DFT results

- reaction Ru(cymene)(chd)* → Ru(cymene)* + chd* on Ru(0001) precovered with 0.6 cymene per nm², 1.59 nm² cell, chd: 1,3-cyclohexadiene, cymene: p-cymene: harmonic transition-state theory on rev-vdW-DF2 (remark: this method missed its lab check on clean surfaces' barriers; DFT didn't follow the whole path; the saddle is mainly another motion than the bond's breaking; may be too fast, as any rise to the separated fragments isn't counted) log10(k1/s⁻¹), forward step, T = 200 °C -25.1, log10(k1/s⁻¹), forward step, T = 300 °C -18.2, log10(k1/s⁻¹), forward step, T = 400 °C -13.4, log10 of the reactive sticking probability at 300 °C, assuming no blocking by the layer -23.2
- gaseous GaH2(NHtBu), name: (tert-butylamido)dihydridogallium: CCSD(T)//ωB97X-D3(BJ) first vertical ionization energy 8.74 eV
- ferroelectric lithium tantalate [R3c], zinc at the lithium position: DFT-r2SCAN (remark: this charge state isn't settled) d_min(Zn–O), q = 0 1.97 Å, zinc displacement from the lattice site in the 0 charge state 0.10 Å
- perovskite SrTiO3 with 1 Zn for Ti and 2 Nb for Ti in 4 formula units, lowest arrangement found, stress-free, space group P1, pseudocubic axes a ≤ b ≤ c: r²SCAN+rVV10 (remark: not checked against measurements; omits the quantum motion that keeps real SrTiO3 non-polar; includes local shifts around the defects) site-averaged Ti polar displacement δa 0.036 Å, b component of the average Ti polar displacement 0.080 Å, polar displacement parallel to c averaged over titanium sites 0.099 Å
- gas-phase dissociative electron attachment e⁻ + BH2(NHtBu) → BH2⁻ + NHtBu: r²SCAN-D4//ωB97X-D3(BJ) (remark: not checked against measurements; a ground state's spin is unsure) 0 K thermochemical threshold energy 5.05 eV
- Q³ α-cristobalite SiO2(101) surface (4.9 SiOH nm⁻²), band of the Si-O stretch of OH bonded to Si (mixed with the bend of OH bonded to Si; motion of the slab's own bonds; one mode per cell) at the reacting site before the step O-H* + SiMe3Cl → O-SiMe2Cl* + CH4, 1.6 nm² surface cell: r²SCAN+rVV10 (remark: such values missed their lab check in r2SCAN+rVV10) harmonic vibrational frequency 907 cm^-1
- In-substituted polar orthorhombic HfO2 with In on 18.8% of cation sites and 4.69% of the O sites vacant to compensate it, σ = 0, single SQS configuration, Hf26In6O61: DFT-PBEsol (remark: not checked against measurements) lattice constant a 5.202 Å, b-axis lattice parameter 5.061 Å, c-axis lattice parameter 5.091 Å
- clean (111) facet of Cu, reaction RuO4 → RuO3* + O* at a full inhibitor layer of benzotriazole (bound by benzotriazole → C6H4N3* + ½ H2; 4.7 per nm²), 1.48 nm² periodic slab, gas held at 10 Pa: transition-state theory on rev-vdW-DF2//r²SCAN+rVV10 (remark: not checked against measurements; from a constrained structure, not a true saddle; the adsorbed precursor is ionized, so this holds only at about one per cell; the inhibitors move aside, over an unknown barrier; the rate leaves out the wait in a deeper state, so may be far too fast; the top may be a constrained point on the way into the layer; with estimated vibrations) log10 of the net rate per site in s⁻¹ at 150 °C, ignoring competing reactions -13.2, log10 of the net rate per site in s⁻¹ at 250 °C, ignoring competing reactions -10.6, log10 of the net rate per site in s⁻¹ at 350 °C, ignoring competing reactions -8.7
- solid Ti(C7H10FSi)Cl3 (C7H10FSi has SMILES C[Si](C)(F)[c-]1cccc1), molecular crystal, SG P-1, 4 f.u./primitive cell: r²SCAN+rVV10//rev-vdW-DF2 (remark: the same calculation in rev-vdW-DF2 missed its lab check on differences between like compounds) electronic sublimation energy (no vibrational corrections) 110.9 kJ mol⁻¹, latent heat of sublimation at 298 K, estimated by subtracting 2RT from the static energy 106.0 kJ mol⁻¹
- bilayer of α-In2Se3-type Ga2S3 (fourfold side up) on α-In2Se3-type Ga2S3 (fourfold side down) midway between AbBcA BaCcB and AbBcA CbAaC stacking, stacking notation starts at the bottom, capitals mark anions: DFT (LDA) (remark: not checked against measurements) stacking energy with respect to AbBcA BaCcB 15.44 meV per unit cell, interlayer distance between facing atomic planes 3.100 Å
- gas-phase dissociative ionization e⁻ + RhMe2 → RhMe⁺ + CH3 + 2 e⁻: B2GP-PLYP-D3(BJ)//ωB97X-D3(BJ) (remark: not checked against measurements; spin-contaminated) 0 K thermochemical threshold energy 10.39 eV
- gaseous RuO4, name: ruthenium tetroxide: binary-encounter-Bethe (BEB) theory on Hartree-Fock orbitals with an ωB97M-V threshold (remark: not checked against measurements; its ionization threshold is unsure; Hartree-Fock's electronic state may differ from DFT's) electron-impact ionisation rate coefficient for Maxwellian electrons at kT = 2 eV 5.4e-17 m³/s, electron-impact ionisation rate coefficient for Maxwellian electrons at kT = 3 eV 6.7e-16 m³/s, electron-impact ionisation rate coefficient for Maxwellian electrons at kT = 5 eV 6.1e-15 m³/s, electron-impact ionisation rate coefficient for Maxwellian electrons at kT = 10 eV 4.1e-14 m³/s
- the gas-phase dissociative electron attachment e⁻ + ZnMe(iPr) → ZnMe + iPr⁻: r²SCAN-D4//ωB97X-D3(BJ) (remark: not checked against measurements) 0 K thermochemical threshold energy 2.83 eV
- bare amorphous InGaZnO4 substrate, B atom (bonded to 3 F, and to O of the surface) of intact adsorbed BF3, surface coverage 0.86 nm⁻²: r²SCAN ΔSCF on r²SCAN+rVV10 geometries (remark: its lab check passed, but had no case like this; one small patch, and a learned potential made the glass) B 1s BE (vs. E_vac of the adsorbate-free surface, one-point calibration to experiment) 199.85 eV
- Rh on Cu's site in amorphous Cu50Ta50, mean over sites: RPBE on r²SCAN geometries (remark: not checked against measurements; a learned potential made the glass; only 2 sites gave a value; sites were chosen for an easy hop of the host's atom) impurity–vacancy binding energy with a neighboring V_Cu (positive values mean attraction) 0.03 eV, ΔE‡ for the hop into a neighboring Cu vacancy 0.67 eV
- one phosphorus atom incorporated on the zirconium sublattice of ZrSi2 at 1.1 Å below the silicon-terminated (021) face, axes c < a < b, P relaxes off the site: RPBE on rescaled rev-vdW-DF2 geometries (remark: the same calculation in rev-vdW-DF2 missed its lab check on pure metals; a whole plane shifted sideways, so it may depend on the slab's size; metastable, as a structure with a displaced host atom lies lower) E_form(P_Zr) with respect to PH3(g) − 3/2 H2(g) and solid Zr 3.31 eV
- the coincidence interface of Ir(111) with β-Si3N4(0001), matched at 25:3 surface cells, rotated by 30°, Si3N4 strained by 3.2% and 3.2%: r²SCAN+rVV10 (remark: not checked against measurements; an idealized interface) work of separation between the interfacial Ir layer and the rest of the Ir 5.07 J m-2
- nitrogen-on-oxygen substitutional defect in amorphous indium-gallium-zinc oxide (In:Ga:Zn molar ratio of 1:1:2), fourfold oxygen site, bonds of 1.93, 2.01 and 2.11 Å to Zn and 2.08 Å to In before defect formation: HSE06 (relaxed in HSE06) (remark: a learned potential made the glass; not checked against measurements, and a related check on crystals missed; one site in one model) defect correlation energy U_eff 0.13 eV
- amorphous Si36N22C28H54 (SiCN:H, [H] = 39 at.%), reaction Si-N + NH3 → Si-NH2 + H-N of one molecule with one Si-N bond, at one reaction site screened for a low transition-state energy, with a 1.77 Å bond, first shell of attacked Si: 2 N and 2 C, of leaving N: 1 H and 2 Si at 116° and 118° from that bond: transition-state theory on r²SCAN+rVV10 (remark: not checked against measurements; the glass is a bond-switching model; no tunnelling or back reaction) base-10 logarithm of the ZPE-inclusive rate prefactor in s⁻¹ at 900 °C 10.0
- intermediate in the gas-phase ligand metathesis TaF5 + AlCl3 → TaClF4 + AlCl2F, singlet, with both the reactant and the product bonds: ωB97X-D3(BJ) r_Al–F (bond formed during the reaction) 1.79 Å, bond order (Mayer) of the Al–F bond formed on going from reactants to products 0.64
- cubic indium phosphide [F-43m], nitrogen–hydrogen defect pair (N_P–H_i), lowest formation energy configuration for each q: DD-r²SCAN ε(+/0) − Ev 1.25 eV, pressure dependence of the (+1/0) level above EV, d(ET − EV)/dP -10 meV/GPa, rate of change with pressure of EC − ET for the (+1/0) level 98 meV/GPa
- amorphous oxide with a metal composition of In:Ga:Zn = 3:1:2, Ga atom (bonded to 4 O; 3.94 Å from the defect) at an O vacancy holding two H (charge +2; as one H on metal and a hydroxyl; the missing O was bonded to 1 In, 1 Ga and 2 Zn; nearest metals Zn at 1.7 Å, Ga at 2.0 Å, Zn at 2.1 Å, In at 3.0 Å and Ga at 3.4 Å): DFT-r2SCAN (remark: not checked against measurements; a learned potential made the glass; includes a lasting rearrangement of the glass; without the cell's charged background, about 0.2 eV higher per unit of positive charge; with the core hole its sign may differ) Ga 1s XPS binding energy shift (initial-state approximation) referenced to the mean of all Ga sites in the defect-free film 0.34 eV, initial-state Ga 1s core-level shift (CLS) from the same atom's binding energy in the pristine structure -0.01 eV
- bilayer of a-Al2O3 on top of a-SiO2, O atom (bonded to 1 Si at 1.61 Å and 1 Al at 1.74 Å with an angle of 132°; 5.3 Å from the defect's centre; 0.5 Å into the amorphous Al2O3 from the interface) at an O vacancy (charge 0; 0.6 Å into the amorphous Al2O3 from the interface) in a stack: HSE06 ΔSCF (remark: atoms' shifts narrowly missed their lab check; one small model of the interface) O 1s binding energy shift relative to the average inside the defect-free amorphous Al2O3 -0.07 eV
- B at the coincidence-site-lattice interface Ru(0001)/β-Si3N4(0001), 1 solute per 1.58 nm², 25:3 surface unit cell match, twist angle 30°, Si3N4 strain 2.6% and 2.6%: DFT-r2SCAN (remark: this method missed its lab check; an idealized interface, with no sites tried inside the Si3N4) solute-induced change in the work of separation per solute atom in the Rice-Wang model, solute on the Ru side after fracture (negative = embrittling) 0.62 eV, change in work of separation per unit area (solute on the Ru fracture surface) 0.06 J m-2